Calculated properties

| Compound | Space group | Functional | Result |
|---|---|---|---|
| CaHfIr2Al | I-4m2 | DFT-r2SCAN | interband ε_2 at 0.5 eV 41; interband ε_2 at 0.75 eV 31; interband ε_2 at 1 eV 24; interband ε_2 at 1.25 eV 22; interband ε_2 at 1.5 eV 16; interband ε_2 at 2 eV 16 |
| Sc2GaN | R-3m | DFT-r2SCAN | interband ε_2 at 0.5 eV 11; interband ε_2 at 0.75 eV 11; interband ε_2 at 1 eV 11; interband ε_2 at 1.25 eV 10; interband ε_2 at 1.5 eV 13; interband ε_2 at 2 eV 12 |
| YHf2Ga2 | P4/mbm | DFT-r2SCAN | interband ε_2 at 0.5 eV 60; interband ε_2 at 0.75 eV 41; interband ε_2 at 1 eV 27; interband ε_2 at 1.25 eV 25; interband ε_2 at 1.5 eV 16; interband ε_2 at 2 eV 11 |
| Ba2IrSnN | P4/mmm | r2SCAN+rVV10 | interband ε_2 at 3 eV 8.1; interband ε_2 at 5 eV 5.3 |
| Ca7Al10 | #166 | DFT-r2SCAN | interband ε_2 at 3 eV 13; interband ε_2 at 5 eV 4.4 |
| CuGa4 | #65 | DFT-r2SCAN | interband ε_2 at 3 eV 9.7; interband ε_2 at 5 eV 4.0 |
| NdMn12 | I-4m2 | DFT-r2SCAN | interband ε_2 at 3 eV 14; interband ε_2 at 5 eV 8.2 |
| BaAu4In2 | #140 | DFT-r2SCAN | interband ε_2 at 3 eV 7.7; interband ε_2 at 5 eV 4.4 |
| Co3PdAl4 | #123 | DFT-r2SCAN | interband ε_2 at 3 eV 9.1; interband ε_2 at 5 eV 8.1 |
| Zr2Pd3Si4 | #64 | DFT-r2SCAN | interband ε_2 at 3 eV 15; interband ε_2 at 5 eV 9.9 |
| Ba2Rh3IrGe4 | #115 | DFT-r2SCAN | interband ε_2 at 3 eV 12; interband ε_2 at 5 eV 5.8 |
| Zr5Ti4Ir4 | #87 | DFT-r2SCAN | interband ε_2 at 3 eV 15; interband ε_2 at 5 eV 12 |